DFT results

Formula & Space group & Case & Functional & Remark & Result \\
\hline
ordered Ga$_{2}$Se$_{2}$Te$_{0.5}$S$_{0.5}$ & Imm2 & SL with (m, n) = (1, 1) & LDA & - & hole mass (harmonic mean over directions) 0.424 m_e \\
ordered Cs$_{0.5}$Rb$_{0.5}$BrCl$_{2}$ & R$\bar{3}$m & SL with (m, n) = (2, 2) & GGA-PBEsol & - & hole mass (harmonic mean over directions) 1.913 m_e \\
Na$_{2}$SrSe$_{2}$ & P$\bar{3}$m1 & - & r²SCAN & - & hole mass (harmonic mean over directions) 0.757 m_e \\
AgAuAl2S4 & P3m1 & 3 + 3 superlattice & HSE & doubtful & hole mass (harmonic mean over directions) 0.933 m_e \\
ScAlN2 & Pmc21 & - & r²SCAN & doubtful: it relaxed to a cell whose proportions differ from the given one's by over 8% & hole mass (harmonic mean over directions) 1.202 m_e; median energy of the optical transitions 7.009 eV \\
SrCaO2 & P-3m1 & 3 + 3 superlattice & MVS & - & hole mass (harmonic mean over directions) 1.169 m_e \\
CdHgMg4S2Te3Se & Cm & 1 + 1 superlattice & GLLB-SC & - & hole mass (harmonic mean over directions) 0.342 m_e \\
ordered AgAl$_{0.5}$Ga$_{0.5}$O$_{2}$ & P$\bar{3}$m1 & SL with (m, n) = (3, 3) & r²SCAN & - & hole mass (harmonic mean over directions) 1.041 m_e \\
SrCaMgH6 & P3m1 & 1 + 1 superlattice & LDA & - & hole mass (harmonic mean over directions) 0.396 m_e \\
B$_{2}$AsP & P$\bar{4}$m2 & SL with (m, n) = (1, 1) & mBJ & - & hole mass (harmonic mean over directions) 0.291 m_e; median energy of the optical transitions 6.486 eV \\
Ag$_{2}$SiTeSe$_{2}$ & Cmc2$_{1}$ & - & LDA & doubtful & hole mass (harmonic mean over directions) 0.492 m_e \\
Th2SnPbS6 & P-1 & 2 + 2 superlattice & GGA-PBEsol & - & hole mass (harmonic mean over directions) 0.719 m_e \\